DFT results

## Y2IrTe [R-3m]
r2SCAN+rVV10 results
N(EF) with SOC: 0.66 per eV per atom

## Ni₅Pt₆P [Immm]
DFT-r2SCAN results
N(EF) with SOC: 0.76 per eV per atom
E_coh with spin-orbit coupling: 4.89 eV per atom

## Na₂PuSnSe₄ [P2/m]
r2SCAN+rVV10 results
N(EF) with SOC: 0.65 per eV per atom

## YPtSn₃ [Cmmm]
DFT-r2SCAN results
N(EF) with SOC: 0.27 per eV per atom